DFT results

clean CoSi2(111) with the surface stacking sequence Si/Co/Si, Sn atom (in Cl2Sn; bonded to 2 Cl, and to Co of the surface) of reacted SnCl4 (split into Cl2Sn (on Co and Si) and 2 × Cl (on Co and Si)), θ = 0.91 nm⁻² by RPBE ΔSCF on r2SCAN+rVV10 geometries (remark: not checked against measurements; other products may be lower) → core-level Sn 3d5/2 binding-energy shift (relative to Sn bonded to 4 Cl in gaseous SnCl4, after adding the adsorbate-free surface's work function) -3.80 eV
SiO2 (amorphous, 4.1 surface OH per nm²), Sn atom (in Cl2Sn; bonded to 2 Cl, and to 2 O of the surface) of the adsorbed product of the step O-H* + O-SnCl3* → (O)2SnCl2* + HCl (earlier: SnCl4 binds at O-H and loses Cl as HCl), θ = 0.69 nm⁻² by r2SCAN ΔSCF on r2SCAN+rVV10 geometries (remark: not checked against measurements; one small patch, and a learned potential made the glass; the surface is metastable, as it has a lower form; the product may have lower forms) → core-level Sn 3d5/2 binding-energy shift (relative to Sn bonded to 4 Cl in gaseous SnCl4) -0.92 eV, initial-state part of the Sn 3d5/2 shift (relative to Sn bonded to 4 Cl in gaseous SnCl4) -0.43 eV, final-state (screening) part of the Sn 3d5/2 shift (relative to Sn bonded to 4 Cl in gaseous SnCl4) -0.49 eV
hydroxylated rutile SnO2(110) with surface densities of 4.7 terminal and 4.7 bridging OH per nm², surface Sn atom (bonded to 5 O, and to O of the adsorbate; 2.0 Å below the adsorbate-free surface's top heavy atom) beside the adsorbed product of the step OH* + CF3COOH → O2CCF3* + H2O, θ = 0.78 nm⁻² by PBEsol ΔSCF on r2SCAN+rVV10 geometries (remark: its lab check passed, but had no case like this; the product may have lower forms) → core-level Sn 3d5/2 binding-energy shift (relative to the substrate's own line) 0.28 eV